{"compound": "Sc3Al2N5", "space_group": "Immm", "system": "(010) surface, 8.9 Å film", "method": "DFT-LDA", "CBM depth below vacuum [eV]": 3.7}
{"compound": "ordered CdS0.5Se0.5(11-20) surface", "space_group": "P3m1, no. 156", "system": "thickness t = 6.3 Å", "method": "DFT (PBEsol)", "CBM depth below vacuum [eV]": 4.1}